Relaxed structures from a DFT study of Ir(hfac)(CO)2 adsorbed on Ir(111) precovered with 4.3 C2H5 per nm²

They can include metastable forms and reference structures, such as a clean host or a free molecule. Learned potentials proposed many of the starting structures, and made any amorphous part.

A slab (C14H35Ir150), relaxed in rev-vdW-DF2 with the first 100 atoms held:
199
Lattice="13.643 0 0 -6.8215 11.8152 0 0 0 27.5" pbc="T T F"
Ir 1.364 0.788 6
Ir 4.093 0.788 6
Ir 6.821 0.788 6
Ir 9.55 0.788 6
Ir 12.279 0.788 6
Ir 0 3.151 6
Ir 2.729 3.151 6
Ir 5.457 3.151 6
Ir 8.186 3.151 6
Ir 10.914 3.151 6
Ir -1.364 5.514 6
Ir 1.364 5.514 6
Ir 4.093 5.514 6
Ir 6.822 5.514 6
Ir 9.55 5.514 6
Ir -2.729 7.877 6
Ir 0 7.877 6
Ir 2.729 7.877 6
Ir 5.457 7.877 6
Ir 8.186 7.877 6
Ir -4.093 10.24 6
Ir -1.364 10.24 6
Ir 1.364 10.24 6
Ir 4.093 10.24 6
Ir 6.822 10.24 6
Ir 0 0 8.228
Ir 2.729 0 8.228
Ir 5.457 0 8.228
Ir 8.186 0 8.228
Ir 10.914 0 8.228
Ir -1.364 2.363 8.228
Ir 1.364 2.363 8.228
Ir 4.093 2.363 8.228
Ir 6.822 2.363 8.228
Ir 9.55 2.363 8.228
Ir -2.729 4.726 8.228
Ir 0 4.726 8.228
Ir 2.729 4.726 8.228
Ir 5.457 4.726 8.228
Ir 8.186 4.726 8.228
Ir -4.093 7.089 8.228
Ir -1.364 7.089 8.228
Ir 1.364 7.089 8.228
Ir 4.093 7.089 8.228
Ir 6.821 7.089 8.228
Ir -5.457 9.452 8.228
Ir -2.729 9.452 8.228
Ir 0 9.452 8.228
Ir 2.729 9.452 8.228
Ir 5.457 9.452 8.228
Ir 0 1.575 10.456
Ir 2.729 1.575 10.456
Ir 5.457 1.575 10.456
Ir 8.186 1.575 10.456
Ir 10.914 1.575 10.456
Ir -1.364 3.938 10.456
Ir 1.364 3.938 10.456
Ir 4.093 3.938 10.456
Ir 6.822 3.938 10.456
Ir 9.55 3.938 10.456
Ir -2.729 6.301 10.456
Ir 0 6.301 10.456
Ir 2.729 6.301 10.456
Ir 5.457 6.301 10.456
Ir 8.186 6.301 10.456
Ir -4.093 8.665 10.456
Ir -1.364 8.665 10.456
Ir 1.364 8.665 10.456
Ir 4.093 8.665 10.456
Ir 6.821 8.665 10.456
Ir -5.457 11.027 10.456
Ir -2.729 11.027 10.456
Ir 0 11.027 10.456
Ir 2.729 11.027 10.456
Ir 5.457 11.027 10.456
Ir 1.364 0.788 12.684
Ir 4.093 0.788 12.684
Ir 6.821 0.788 12.684
Ir 9.55 0.788 12.684
Ir 12.279 0.788 12.684
Ir 0 3.151 12.684
Ir 2.729 3.151 12.684
Ir 5.457 3.151 12.684
Ir 8.186 3.151 12.684
Ir 10.914 3.151 12.684
Ir -1.364 5.514 12.684
Ir 1.364 5.514 12.684
Ir 4.093 5.514 12.684
Ir 6.822 5.514 12.684
Ir 9.55 5.514 12.684
Ir -2.729 7.877 12.684
Ir 0 7.877 12.684
Ir 2.729 7.877 12.684
Ir 5.457 7.877 12.684
Ir 8.186 7.877 12.684
Ir -4.093 10.24 12.684
Ir -1.364 10.24 12.684
Ir 1.364 10.24 12.684
Ir 4.093 10.24 12.684
Ir 6.822 10.24 12.684
Ir 2.729 0.001 14.895
Ir 5.457 0.008 14.908
Ir 8.187 0.002 14.896
Ir -1.363 2.361 14.889
Ir 1.367 2.376 14.914
Ir 4.103 2.362 14.906
Ir 6.812 2.36 14.911
Ir 9.547 2.375 14.91
Ir 0.012 4.721 14.907
Ir 2.72 4.72 14.915
Ir 5.458 4.739 14.913
Ir 8.194 4.721 14.914
Ir 10.904 4.723 14.913
Ir -4.095 7.099 14.906
Ir -1.362 7.086 14.893
Ir 1.369 7.1 14.907
Ir 4.104 7.084 14.912
Ir 6.81 7.083 14.913
Ir -5.452 9.445 14.902
Ir -2.738 9.447 14.909
Ir 0.007 9.448 14.912
Ir 2.721 9.444 14.905
Ir 5.457 9.464 14.913
Ir 4.102 11.807 14.914
Ir 6.811 11.807 14.907
Ir -0.005 1.581 17.071
Ir 2.727 1.566 17.065
Ir 8.183 1.567 17.071
Ir 10.92 1.579 17.071
Ir -1.366 3.93 17.068
Ir 4.092 3.935 17.066
Ir 6.82 3.938 17.067
Ir -2.723 6.309 17.066
Ir -0.009 6.302 17.064
Ir 2.728 6.305 17.065
Ir 8.187 6.301 17.064
Ir -1.369 8.662 17.066
Ir 4.088 8.669 17.063
Ir 6.825 8.67 17.059
Ir -5.448 11.033 17.065
Ir -2.74 11.029 17.071
Ir 0.009 11.029 17.07
Ir 2.722 11.035 17.068
Ir 5.453 1.562 17.24
Ir 1.355 3.945 17.24
Ir 9.555 3.929 17.238
Ir 5.457 6.302 17.23
Ir -4.09 8.657 17.247
Ir 1.362 8.666 17.236
Ir 5.468 11.036 17.241
C 5.433 1.533 19.373
C 1.409 3.937 19.373
C 9.59 3.982 19.369
C 5.446 6.416 19.362
C 1.287 8.588 19.368
C -4.158 8.657 19.379
C 5.501 11.032 19.373
H 10.482 4.566 19.643
H 4.532 6.968 19.636
H 6.305 7.049 19.641
H 1.381 7.524 19.641
H 0.27 8.908 19.644
H -0.269 1.101 19.733
H 4.51 2.056 19.672
H 6.284 2.155 19.689
H 1.672 2.906 19.661
H 2.251 4.586 19.662
H 8.709 4.57 19.674
H 8.556 8.133 19.657
H -4.274 9.712 19.674
H 5.58 9.975 19.674
H -0.406 11.43 19.744
H 4.507 11.391 19.682
H 8.723 2.022 19.819
H 10.499 2.041 19.792
H -0.734 3.765 19.779
H 4.636 4.448 19.846
H 6.409 4.514 19.834
H -0.116 5.432 19.843
H -2.836 6.972 19.818
H -2.022 8.552 19.826
H 2.258 10.489 19.833
H -2.184 11.348 19.756
H -6.042 11.482 19.787
H 3.351 9.088 19.869
C 13.414 0.038 20.038
C 5.501 0.166 20.031
C 9.608 2.634 20.07
C 0.135 4.382 20.073
C 5.501 5.086 20.092
C -2.964 8.037 20.084
C 2.326 9.419 20.099
H 13.304 0.003 21.139
H 5.505 0.269 21.133
H 9.625 2.77 21.169
H 0.25 4.293 21.171
H 5.502 5.246 21.187
H -3.091 8.097 21.181
H 2.182 9.336 21.194

A slab (C14H35Ir150), relaxed in rev-vdW-DF2 with the first 100 atoms held:
199
Lattice="13.643 0 0 -6.8215 11.8152 0 0 0 27.5" pbc="T T F"
Ir 1.364 0.788 6
Ir 4.093 0.788 6
Ir 6.821 0.788 6
Ir 9.55 0.788 6
Ir 12.279 0.788 6
Ir 0 3.151 6
Ir 2.729 3.151 6
Ir 5.457 3.151 6
Ir 8.186 3.151 6
Ir 10.914 3.151 6
Ir -1.364 5.514 6
Ir 1.364 5.514 6
Ir 4.093 5.514 6
Ir 6.822 5.514 6
Ir 9.55 5.514 6
Ir -2.729 7.877 6
Ir 0 7.877 6
Ir 2.729 7.877 6
Ir 5.457 7.877 6
Ir 8.186 7.877 6
Ir -4.093 10.24 6
Ir -1.364 10.24 6
Ir 1.364 10.24 6
Ir 4.093 10.24 6
Ir 6.822 10.24 6
Ir 0 0 8.228
Ir 2.729 0 8.228
Ir 5.457 0 8.228
Ir 8.186 0 8.228
Ir 10.914 0 8.228
Ir -1.364 2.363 8.228
Ir 1.364 2.363 8.228
Ir 4.093 2.363 8.228
Ir 6.822 2.363 8.228
Ir 9.55 2.363 8.228
Ir -2.729 4.726 8.228
Ir 0 4.726 8.228
Ir 2.729 4.726 8.228
Ir 5.457 4.726 8.228
Ir 8.186 4.726 8.228
Ir -4.093 7.089 8.228
Ir -1.364 7.089 8.228
Ir 1.364 7.089 8.228
Ir 4.093 7.089 8.228
Ir 6.821 7.089 8.228
Ir -5.457 9.452 8.228
Ir -2.729 9.452 8.228
Ir 0 9.452 8.228
Ir 2.729 9.452 8.228
Ir 5.457 9.452 8.228
Ir 0 1.575 10.456
Ir 2.729 1.575 10.456
Ir 5.457 1.575 10.456
Ir 8.186 1.575 10.456
Ir 10.914 1.575 10.456
Ir -1.364 3.938 10.456
Ir 1.364 3.938 10.456
Ir 4.093 3.938 10.456
Ir 6.822 3.938 10.456
Ir 9.55 3.938 10.456
Ir -2.729 6.301 10.456
Ir 0 6.301 10.456
Ir 2.729 6.301 10.456
Ir 5.457 6.301 10.456
Ir 8.186 6.301 10.456
Ir -4.093 8.665 10.456
Ir -1.364 8.665 10.456
Ir 1.364 8.665 10.456
Ir 4.093 8.665 10.456
Ir 6.821 8.665 10.456
Ir -5.457 11.027 10.456
Ir -2.729 11.027 10.456
Ir 0 11.027 10.456
Ir 2.729 11.027 10.456
Ir 5.457 11.027 10.456
Ir 1.364 0.788 12.684
Ir 4.093 0.788 12.684
Ir 6.821 0.788 12.684
Ir 9.55 0.788 12.684
Ir 12.279 0.788 12.684
Ir 0 3.151 12.684
Ir 2.729 3.151 12.684
Ir 5.457 3.151 12.684
Ir 8.186 3.151 12.684
Ir 10.914 3.151 12.684
Ir -1.364 5.514 12.684
Ir 1.364 5.514 12.684
Ir 4.093 5.514 12.684
Ir 6.822 5.514 12.684
Ir 9.55 5.514 12.684
Ir -2.729 7.877 12.684
Ir 0 7.877 12.684
Ir 2.729 7.877 12.684
Ir 5.457 7.877 12.684
Ir 8.186 7.877 12.684
Ir -4.093 10.24 12.684
Ir -1.364 10.24 12.684
Ir 1.364 10.24 12.684
Ir 4.093 10.24 12.684
Ir 6.822 10.24 12.684
Ir 2.728 -0.001 14.894
Ir 5.458 0.009 14.908
Ir 8.188 0.001 14.896
Ir -1.363 2.362 14.889
Ir 1.367 2.376 14.912
Ir 4.102 2.361 14.902
Ir 6.813 2.36 14.909
Ir 9.547 2.375 14.909
Ir 0.011 4.721 14.907
Ir 2.719 4.721 14.911
Ir 5.458 4.738 14.912
Ir 8.195 4.723 14.914
Ir 10.904 4.723 14.914
Ir -4.096 7.099 14.907
Ir -1.363 7.087 14.893
Ir 1.368 7.1 14.905
Ir 4.104 7.083 14.912
Ir 6.81 7.082 14.914
Ir -5.453 9.444 14.905
Ir -2.737 9.448 14.911
Ir 0.007 9.449 14.912
Ir 2.723 9.443 14.907
Ir 5.457 9.464 14.916
Ir 4.102 11.807 14.914
Ir 6.811 11.806 14.908
Ir -0.004 1.582 17.071
Ir 2.727 1.563 17.064
Ir 8.184 1.565 17.069
Ir 10.922 1.581 17.069
Ir -1.366 3.931 17.07
Ir 4.088 3.929 17.057
Ir 6.822 3.938 17.063
Ir -2.725 6.307 17.066
Ir -0.01 6.301 17.063
Ir 2.723 6.306 17.06
Ir 8.185 6.306 17.069
Ir -1.366 8.662 17.066
Ir 4.092 8.666 17.068
Ir 6.823 8.665 17.067
Ir -5.448 11.03 17.064
Ir -2.734 11.036 17.07
Ir 0.008 11.032 17.071
Ir 2.722 11.034 17.068
Ir 5.456 1.573 17.237
Ir 1.357 3.945 17.237
Ir 9.553 3.927 17.238
Ir 5.453 6.295 17.231
Ir -4.08 8.665 17.246
Ir 1.362 8.666 17.234
Ir 5.467 11.038 17.241
C 5.455 1.655 19.37
C 1.431 3.931 19.37
C 9.534 3.943 19.371
C 5.311 6.164 19.359
C 1.299 8.598 19.366
C -4.042 8.768 19.376
C 5.485 11.073 19.373
H 6.277 2.334 19.65
H 5.303 5.09 19.606
H 4.319 6.566 19.625
H 1.284 7.532 19.641
H -3.992 9.839 19.629
H -0.167 1.071 19.727
H 4.51 2.146 19.656
H 1.67 2.893 19.654
H 8.598 4.446 19.664
H 2.294 4.556 19.653
H 10.369 4.596 19.672
H 8.621 8.398 19.706
H 0.325 9.026 19.652
H 5.484 10.019 19.691
H 4.518 11.506 19.67
H 8.804 1.924 19.797
H 10.576 2.065 19.779
H -0.71 3.804 19.797
H -0.062 5.458 19.847
H -2.938 6.935 19.83
H -1.926 8.395 19.776
H 3.413 8.901 19.821
H 2.448 10.394 19.835
H -6.032 11.388 19.785
H -2.059 11.454 19.849
H -0.289 11.617 19.801
H 7.402 6.476 19.897
H 6.423 7.959 19.909
C 13.449 0.009 20.034
C 5.599 0.32 20.083
C 9.645 2.591 20.057
C 0.173 4.405 20.08
C 6.403 6.879 20.134
C -2.921 8.013 20.068
C 2.426 9.319 20.084
H 6.516 11.799 21.135
H 5.617 0.47 21.179
H 9.649 2.717 21.157
H 0.297 4.32 21.177
H 6.242 6.765 21.222
H -3.01 8.117 21.166
H 2.303 9.229 21.18

A slab (C14H35Ir150), relaxed in rev-vdW-DF2 with the first 100 atoms held:
199
Lattice="13.643 0 0 -6.8215 11.8152 0 0 0 27.5" pbc="T T F"
Ir 1.364 0.788 6
Ir 4.093 0.788 6
Ir 6.821 0.788 6
Ir 9.55 0.788 6
Ir 12.279 0.788 6
Ir 0 3.151 6
Ir 2.729 3.151 6
Ir 5.457 3.151 6
Ir 8.186 3.151 6
Ir 10.914 3.151 6
Ir -1.364 5.514 6
Ir 1.364 5.514 6
Ir 4.093 5.514 6
Ir 6.822 5.514 6
Ir 9.55 5.514 6
Ir -2.729 7.877 6
Ir 0 7.877 6
Ir 2.729 7.877 6
Ir 5.457 7.877 6
Ir 8.186 7.877 6
Ir -4.093 10.24 6
Ir -1.364 10.24 6
Ir 1.364 10.24 6
Ir 4.093 10.24 6
Ir 6.822 10.24 6
Ir 0 0 8.228
Ir 2.729 0 8.228
Ir 5.457 0 8.228
Ir 8.186 0 8.228
Ir 10.914 0 8.228
Ir -1.364 2.363 8.228
Ir 1.364 2.363 8.228
Ir 4.093 2.363 8.228
Ir 6.822 2.363 8.228
Ir 9.55 2.363 8.228
Ir -2.729 4.726 8.228
Ir 0 4.726 8.228
Ir 2.729 4.726 8.228
Ir 5.457 4.726 8.228
Ir 8.186 4.726 8.228
Ir -4.093 7.089 8.228
Ir -1.364 7.089 8.228
Ir 1.364 7.089 8.228
Ir 4.093 7.089 8.228
Ir 6.821 7.089 8.228
Ir -5.457 9.452 8.228
Ir -2.729 9.452 8.228
Ir 0 9.452 8.228
Ir 2.729 9.452 8.228
Ir 5.457 9.452 8.228
Ir 0 1.575 10.456
Ir 2.729 1.575 10.456
Ir 5.457 1.575 10.456
Ir 8.186 1.575 10.456
Ir 10.914 1.575 10.456
Ir -1.364 3.938 10.456
Ir 1.364 3.938 10.456
Ir 4.093 3.938 10.456
Ir 6.822 3.938 10.456
Ir 9.55 3.938 10.456
Ir -2.729 6.301 10.456
Ir 0 6.301 10.456
Ir 2.729 6.301 10.456
Ir 5.457 6.301 10.456
Ir 8.186 6.301 10.456
Ir -4.093 8.665 10.456
Ir -1.364 8.665 10.456
Ir 1.364 8.665 10.456
Ir 4.093 8.665 10.456
Ir 6.821 8.665 10.456
Ir -5.457 11.027 10.456
Ir -2.729 11.027 10.456
Ir 0 11.027 10.456
Ir 2.729 11.027 10.456
Ir 5.457 11.027 10.456
Ir 1.364 0.788 12.684
Ir 4.093 0.788 12.684
Ir 6.821 0.788 12.684
Ir 9.55 0.788 12.684
Ir 12.279 0.788 12.684
Ir 0 3.151 12.684
Ir 2.729 3.151 12.684
Ir 5.457 3.151 12.684
Ir 8.186 3.151 12.684
Ir 10.914 3.151 12.684
Ir -1.364 5.514 12.684
Ir 1.364 5.514 12.684
Ir 4.093 5.514 12.684
Ir 6.822 5.514 12.684
Ir 9.55 5.514 12.684
Ir -2.729 7.877 12.684
Ir 0 7.877 12.684
Ir 2.729 7.877 12.684
Ir 5.457 7.877 12.684
Ir 8.186 7.877 12.684
Ir -4.093 10.24 12.684
Ir -1.364 10.24 12.684
Ir 1.364 10.24 12.684
Ir 4.093 10.24 12.684
Ir 6.822 10.24 12.684
Ir 2.728 -0.001 14.895
Ir 5.456 0.008 14.908
Ir 8.187 0 14.895
Ir -1.364 2.362 14.889
Ir 1.367 2.376 14.912
Ir 4.102 2.36 14.905
Ir 6.812 2.359 14.905
Ir 9.547 2.375 14.91
Ir 0.012 4.721 14.908
Ir 2.719 4.72 14.914
Ir 5.457 4.737 14.912
Ir 8.194 4.721 14.909
Ir 10.904 4.723 14.914
Ir -4.094 7.099 14.904
Ir -1.361 7.086 14.894
Ir 1.369 7.1 14.908
Ir 4.105 7.083 14.912
Ir 6.81 7.082 14.912
Ir -5.453 9.444 14.904
Ir -2.737 9.447 14.909
Ir 0.008 9.447 14.913
Ir 2.722 9.442 14.907
Ir 5.456 9.464 14.915
Ir 4.102 11.807 14.914
Ir 6.811 11.806 14.907
Ir -0.007 1.581 17.069
Ir 2.725 1.564 17.064
Ir 8.183 1.564 17.069
Ir 10.92 1.581 17.07
Ir -1.367 3.932 17.07
Ir 4.088 3.934 17.061
Ir 6.82 3.93 17.058
Ir -2.721 6.308 17.067
Ir -0.006 6.304 17.066
Ir 2.729 6.305 17.067
Ir 8.191 6.302 17.058
Ir -1.371 8.663 17.066
Ir 4.089 8.662 17.069
Ir 6.821 8.667 17.064
Ir -5.45 11.031 17.064
Ir -2.741 11.03 17.072
Ir 0.005 11.033 17.07
Ir 2.724 11.032 17.065
Ir 5.452 1.57 17.237
Ir 1.355 3.942 17.236
Ir 9.55 3.929 17.236
Ir 5.46 6.295 17.228
Ir -4.092 8.657 17.247
Ir 1.358 8.675 17.246
Ir 5.466 11.037 17.241
C 5.409 1.649 19.37
C 1.415 3.884 19.368
C 9.524 3.972 19.369
C 5.599 6.187 19.357
C 1.228 8.633 19.377
C -4.185 8.662 19.378
C 5.482 11.048 19.374
H 4.569 2.311 19.635
H 1.536 2.823 19.64
H 5.684 5.117 19.611
H 6.555 6.664 19.628
H 8.543 8.109 19.649
H 0.152 8.643 19.611
H -0.287 1.114 19.739
H 6.339 2.157 19.672
H 2.341 4.403 19.663
H 8.588 4.479 19.655
H 10.357 4.629 19.665
H 1.617 7.648 19.678
H -4.339 9.713 19.668
H 5.553 9.992 19.681
H 4.489 11.417 19.672
H 8.801 1.953 19.807
H 10.571 2.101 19.794
H -0.726 3.974 19.801
H 0.084 5.556 19.841
H -2.805 7.027 19.836
H 1.577 10.742 19.844
H -6.062 11.492 19.801
H -2.471 11.597 19.785
H 3.485 6.353 19.872
H 4.356 7.899 19.889
H -2.057 8.64 19.856
H -0.7 11.454 19.853
C 13.394 0.051 20.044
H 3.028 9.724 19.952
C 5.276 0.31 20.078
C 9.637 2.626 20.066
C 0.214 4.486 20.079
C 4.451 6.826 20.118
C -2.979 8.085 20.099
C 1.944 9.742 20.13
H 13.276 0.018 21.144
H 5.244 0.457 21.174
H 9.636 2.76 21.164
H 0.332 4.396 21.176
H 4.607 6.724 21.209
H -3.125 8.141 21.195
H 1.782 9.625 21.218

A slab (C14H35Ir150), relaxed in rev-vdW-DF2 with the first 100 atoms held:
199
Lattice="13.643 0 0 -6.8215 11.8152 0 0 0 27.5" pbc="T T F"
Ir 1.364 0.788 6
Ir 4.093 0.788 6
Ir 6.821 0.788 6
Ir 9.55 0.788 6
Ir 12.279 0.788 6
Ir 0 3.151 6
Ir 2.729 3.151 6
Ir 5.457 3.151 6
Ir 8.186 3.151 6
Ir 10.914 3.151 6
Ir -1.364 5.514 6
Ir 1.364 5.514 6
Ir 4.093 5.514 6
Ir 6.822 5.514 6
Ir 9.55 5.514 6
Ir -2.729 7.877 6
Ir 0 7.877 6
Ir 2.729 7.877 6
Ir 5.457 7.877 6
Ir 8.186 7.877 6
Ir -4.093 10.24 6
Ir -1.364 10.24 6
Ir 1.364 10.24 6
Ir 4.093 10.24 6
Ir 6.822 10.24 6
Ir 0 0 8.228
Ir 2.729 0 8.228
Ir 5.457 0 8.228
Ir 8.186 0 8.228
Ir 10.914 0 8.228
Ir -1.364 2.363 8.228
Ir 1.364 2.363 8.228
Ir 4.093 2.363 8.228
Ir 6.822 2.363 8.228
Ir 9.55 2.363 8.228
Ir -2.729 4.726 8.228
Ir 0 4.726 8.228
Ir 2.729 4.726 8.228
Ir 5.457 4.726 8.228
Ir 8.186 4.726 8.228
Ir -4.093 7.089 8.228
Ir -1.364 7.089 8.228
Ir 1.364 7.089 8.228
Ir 4.093 7.089 8.228
Ir 6.821 7.089 8.228
Ir -5.457 9.452 8.228
Ir -2.729 9.452 8.228
Ir 0 9.452 8.228
Ir 2.729 9.452 8.228
Ir 5.457 9.452 8.228
Ir 0 1.575 10.456
Ir 2.729 1.575 10.456
Ir 5.457 1.575 10.456
Ir 8.186 1.575 10.456
Ir 10.914 1.575 10.456
Ir -1.364 3.938 10.456
Ir 1.364 3.938 10.456
Ir 4.093 3.938 10.456
Ir 6.822 3.938 10.456
Ir 9.55 3.938 10.456
Ir -2.729 6.301 10.456
Ir 0 6.301 10.456
Ir 2.729 6.301 10.456
Ir 5.457 6.301 10.456
Ir 8.186 6.301 10.456
Ir -4.093 8.665 10.456
Ir -1.364 8.665 10.456
Ir 1.364 8.665 10.456
Ir 4.093 8.665 10.456
Ir 6.821 8.665 10.456
Ir -5.457 11.027 10.456
Ir -2.729 11.027 10.456
Ir 0 11.027 10.456
Ir 2.729 11.027 10.456
Ir 5.457 11.027 10.456
Ir 1.364 0.788 12.684
Ir 4.093 0.788 12.684
Ir 6.821 0.788 12.684
Ir 9.55 0.788 12.684
Ir 12.279 0.788 12.684
Ir 0 3.151 12.684
Ir 2.729 3.151 12.684
Ir 5.457 3.151 12.684
Ir 8.186 3.151 12.684
Ir 10.914 3.151 12.684
Ir -1.364 5.514 12.684
Ir 1.364 5.514 12.684
Ir 4.093 5.514 12.684
Ir 6.822 5.514 12.684
Ir 9.55 5.514 12.684
Ir -2.729 7.877 12.684
Ir 0 7.877 12.684
Ir 2.729 7.877 12.684
Ir 5.457 7.877 12.684
Ir 8.186 7.877 12.684
Ir -4.093 10.24 12.684
Ir -1.364 10.24 12.684
Ir 1.364 10.24 12.684
Ir 4.093 10.24 12.684
Ir 6.822 10.24 12.684
Ir 0 0.012 14.914
Ir -1.353 2.357 14.912
Ir 1.353 2.356 14.913
Ir 4.09 2.371 14.907
Ir 6.822 2.361 14.893
Ir 9.554 2.373 14.906
Ir 0 4.738 14.916
Ir 2.735 4.717 14.908
Ir 5.449 4.721 14.907
Ir 8.194 4.722 14.91
Ir 10.908 4.716 14.906
Ir -4.09 7.09 14.893
Ir -1.355 7.081 14.914
Ir 1.354 7.08 14.908
Ir 4.093 7.087 14.897
Ir 6.822 7.096 14.913
Ir 5.468 9.449 14.902
Ir 8.178 9.448 14.907
Ir -2.731 9.464 14.908
Ir 0.002 9.451 14.888
Ir 2.732 9.465 14.914
Ir -4.085 11.811 14.913
Ir -1.377 11.812 14.914
Ir 1.376 11.81 14.906
Ir 4.084 11.809 14.914
Ir 2.728 1.576 17.065
Ir 5.465 1.583 17.067
Ir 8.174 1.577 17.063
Ir 10.912 1.577 17.061
Ir -1.366 3.939 17.067
Ir 1.363 3.94 17.065
Ir 6.821 3.932 17.067
Ir -2.737 6.307 17.068
Ir 2.737 6.305 17.066
Ir 5.45 6.308 17.071
Ir 8.194 6.3 17.068
Ir -4.092 8.653 17.067
Ir -1.358 8.67 17.068
Ir 1.36 8.672 17.07
Ir 4.092 8.655 17.066
Ir -5.46 11.026 17.064
Ir -0.005 11.02 17.069
Ir 5.454 11.017 17.063
Ir -0.001 1.572 17.232
Ir 4.103 3.941 17.238
Ir 9.549 3.94 17.233
Ir 0.01 6.314 17.241
Ir 6.823 8.665 17.237
Ir -2.728 11.018 17.237
Ir 2.715 11.038 17.24
C -0.104 1.472 19.362
C 4.098 3.947 19.372
C 9.505 3.864 19.365
C 0.033 6.358 19.373
C 6.936 8.61 19.368
C -2.752 11.069 19.37
C 2.707 11.063 19.373
H -0.087 0.401 19.623
H 12.545 1.859 19.64
H 9.495 2.796 19.636
H 7.186 7.569 19.63
H 7.801 9.234 19.645
H 4.13 2.888 19.675
H 3.117 4.347 19.668
H 8.532 4.288 19.659
H 0.019 5.306 19.696
H 5.223 5.786 19.743
H -0.928 6.805 19.67
H 1.217 8.162 19.727
H 2.918 10.028 19.68
H 0.551 10.981 19.736
H -3.733 11.48 19.654
H 3.57 11.68 19.673
H -1.987 11.808 19.66
H 8.05 0.808 19.797
H -2.021 4.17 19.801
H 6.207 4.305 19.807
H -2.991 5.66 19.835
H 2.165 6.659 19.774
H 4.804 8.473 19.831
H -3.299 9.005 19.844
H -1.545 9.291 19.784
H 1.991 1.815 19.869
H 1.002 3.288 19.86
H 5.457 10.124 19.896
C 5.215 4.723 20.047
C 1.185 7.099 20.031
C 1.438 11.567 20.041
C 0.991 2.214 20.108
C 10.636 4.583 20.077
C 5.692 9.069 20.108
C -2.511 9.743 20.074
H 5.093 4.692 21.147
H 1.08 7.071 21.132
H 1.527 11.485 21.141
H 0.843 2.122 21.201
H 10.526 4.484 21.174
H 5.837 8.967 21.2
H -2.495 9.889 21.171
